Task: estimate the r2SCAN result for Ca2Bi (I4/mmm, tetragonal).
Answer: magnetic moment 0.0 Bohr magnetons per atom

Task: estimate the HSE06 result for KSrP (P4/nmm, tetragonal).
Answer: calculated band-gap energy 1.8 eV

Q: What does r2SCAN give for SrAu2Zn2 (I4/mmm)?
A: The formation energy per atom is -0.6 eV/atom.

Task: estimate the LDA result for NaAuBi (P-6m2, hexagonal).
Answer: formation energy per atom -0.3 eV/atom